compound	symmetry	method	result
ordered K₀.₅Na₂.₅P	#71	HSE06	computed band gap 0.50 eV
Mg₃Ag₄In	#123	r²SCAN	field gradient Vzz (Ag) 0.65 ×10²¹ V/m²; field gradient's asymmetry (Ag) 0.04; field gradient Vzz (In) 0.85 ×10²¹ V/m²; field gradient's asymmetry (In) 0.00; quadrupole coupling size (In) 15.9 MHz; highest NQR line (In) 2.66 MHz
La₁₂Fe₆Sb	#204	r²SCAN	formation energy 0.01 eV/atom
MnPdCu₆	#187	r²SCAN	unscreened plasma energy of free electrons 5.82 eV; least unscreened plasma energy over polarisations 5.19 eV; plasmonic quality −ε1/ε2 at 633 nm 0.34; sunlight absorbed by an opaque piece 31 %; daylight through a 10 nm film 24 %; width of hyperbolic range 0.00 eV